| crystal | symmetry | case | functional | remark | result |
|---|---|---|---|---|---|
| MoNbSSe3 | P3m1, trigonal | substitutional Ta on the Nb site (Ta_Nb) (next to 3 S and 3 Se), dopant: Ta, 16.7% | rev-vdW-DF2 | - | density of states within about 0.4 eV of the Fermi level 0.372 states/eV per atom |
| AlGa2P3(11-20) slab | P3m1, trigonal | thickness t = 9.7 Å | PET-MAD-S 1.6 (machine-learned potential) | - | surface energy 0.93 J/m2 |
| NiCO3 | R-3c | - | DFT (PBE) | doubtful | calculated widest gap near the Fermi level 1.646 eV; calculated gap between filled and empty levels 1.646 eV |
| Ag3Cu5O4 | P2/m, monoclinic | - | DFT (PBE) | - | lattice constant a 4.384 Å |